Simulation summary

Task: estimate the r²SCAN+U result for Ni2P5O15 (P2/c).
Answer: g(EF) 0.34 per eV per atom

Q: What does r²SCAN give for ZrCoRuSn (F-43m, No. 216)?
A: The g(EF) is 0.34 per eV per atom.

Task: estimate the r²SCAN result for NbNi12Ge3 (P4/mmm, No. 123).
Answer: g(EF) 0.22 per eV per atom

Q: What does r²SCAN give for BaPt3P3 (Pm-3n)?
A: The g(EF) is 0.60 per eV per atom.